Crystal & Space group & Theory & Result \\
\hline
LiCaAs & Pnma & r2SCAN & a-axis hole effective mass 0.24 m₀; hole effective mass along the c axis 0.70 m₀; hole mass along the b-axis 0.83 m₀ \\
Ba$_4$RhS & C2/m & r2SCAN+rVV10 & main component V$_{zz}$ of the EFG tensor at Rh 5.47 ×10²¹ V/m²; Rh quadrupolar asymmetry parameter η$_Q$ 0.24; main component V$_{zz}$ of the EFG tensor at S -1.23 ×10²¹ V/m²; S quadrupolar asymmetry parameter η$_Q$ 0.05; abs(C$_Q$) for S 2.06 MHz; position of the highest-frequency peak in the sulfur NQR spectrum 1.03 MHz \\
Ti$_2$MoFe$_5$B$_2$ & P4/mbm & r2SCAN & E$_{form}$ -0.22 eV/atom \\
Y2Ir3GaSi4 & P-4m2 & r2SCAN & bandwidth of hyperbolic dispersion 0.00 eV; mean imaginary dielectric constant ε₂ due to interband transitions at wavelengths of 800 to 2500 nm 33 \\